{"formula": "anti-Ruddlesden-Popper Ca₄Sb₂O", "sg": "I4/mmm, #139", "xc": "HSE06@PBE", "theoretical E_g (direct) [eV]": 2.008}
{"formula": "Cs3La3Si2Cl4", "sg": "Cc", "xc": "DFT-PBE", "frequency of the lowest Γ-point optical mode (negative values denote imaginary frequencies) [cm-1]": 23.41}
{"formula": "MnP-type FeAs", "sg": "Pnma", "xc": "DFT-PBE", "magnetic moment per atom [μB/atom]": 0.00}
{"formula": "SnInAg₇Au", "sg": "Pm, #6", "case": "+1.6% uniaxial strain along [001]", "xc": "DFT (LDA)", "electronic DOS in a window of about ±0.2 eV centered on the Fermi energy [states/eV per atom]": 0.314}